* yttrium scandium aluminum oxide Y2ScAlO6 (R-3), uniaxial ε_[0001] = +1.6%, ε⊥ = 0: DFT-LDA strain energy 2.256 meV atom⁻¹, uniaxial tensile stress (negative in compression) 4.081 GPa
* HgPb3Se2Te2 (Cmmm), under biaxial strain of +2.4% in the (010) plane: SevenNet-l3i5 (machine-learned potential) strain energy 11.46 meV atom⁻¹, mean in-plane normal stress in the tension-positive convention 2.279 GPa
* Hg6TeS3Se2, 2D sheet, biaxial in-plane strain ε = +2.4%: CHGNet 0.3.0 (machine-learned potential) strain energy 2.073 meV atom⁻¹, average in-plane stress (tensile positive) 0.422 N/m
* IrCu5 (R32), -0.75% biaxial strain in the (10-10) plane: PET-MAD-S 1.6 (machine-learned potential) strain energy 1.233 meV atom⁻¹, mean in-plane normal stress in the tension-positive convention -2.135 GPa
* Sn4Ge10SiC (P1), under biaxial strain of -1.5% in the (001) plane: r²SCAN strain energy 4.817 meV atom⁻¹, mean in-plane normal stress in the tension-positive convention -2.131 GPa
* Ca5MgTe5S (Cm), under biaxial strain of -1.5% in the (100) plane: PET-MAD-S 1.6+D3(BJ) (machine-learned potential) strain energy 3.444 meV atom⁻¹, mean in-plane normal stress in the tension-positive convention -1.264 GPa
* Nb2V3Fe (R-3m), -0.8% biaxial strain in the (0001) plane: SevenNet-0 (machine-learned potential) strain energy 1.211 meV atom⁻¹, mean in-plane normal stress in the tension-positive convention -1.643 GPa
* strontium copper oxide SrCu2O2 (I41/amd), uniaxial strain ∥ [110]: +2.25%: rigid-ion Morse (force field) (remark: doubtful: it relaxed to a cell whose proportions differ from the given one's by over 8%) strain energy 0.978 meV atom⁻¹, uniaxial tensile stress (negative in compression) 1.026 GPa
* Ti5VAg8 (Cmmm), +2.4% biaxial strain in the (001) plane, other dimensions held: SevenNet-0 (machine-learned potential) (remark: not the ground state) strain energy 13.80 meV atom⁻¹, mean in-plane normal stress in the tension-positive convention 4.970 GPa
* B2 RuAl (Pm-3m), under biaxial strain of +1.6% in the (110) plane: MACE-MPA-0 (machine-learned potential) strain energy 7.900 meV atom⁻¹, mean in-plane normal stress in the tension-positive convention 5.563 GPa
* Bi2Ge3O9 (P63/m), +1% biaxial strain in the (0001) plane: PET-OMat-S+D3(BJ) (machine-learned potential) strain energy 0.940 meV atom⁻¹, mean in-plane normal stress in the tension-positive convention 0.976 GPa
* cubic Laves phase TiCr2, uniaxial strain ∥ [111]: +2.4%: GGA-PBEsol strain energy 5.128 meV atom⁻¹, uniaxial tensile stress (negative in compression) 5.444 GPa